Simulation summary

α-cristobalite SiO2(101) slab bearing 4.9 single silanols (≡Si-OH) per square nanometer of surface, band of the symmetric Mo-Cl stretch of Cl bonded to Mo (one mode per cell) at the reacting site before the step O-MoCl4* + H2O + H2O → O-MoCl3(OH)* + HCl + H2O (earlier: MoCl5 binds at O-H and loses Cl as HCl), 1.6 nm² supercell by rev-vdW-DF2 -> average bond length for the stretching mode 2.260 angstrom
otherwise H-passivated (110) surface of Si, band of the Ge-H stretch of GeH bonded to Ge and two Si (one mode per cell) at the reacting site after the step SiH4(g) → SiH3* + H* (at two bonded surface atoms (bare Ge and bare Ge)), 1.3 nm² supercell by rev-vdW-DF2 (remark: the product may have lower forms) -> average bond length for the stretching mode 1.557 angstrom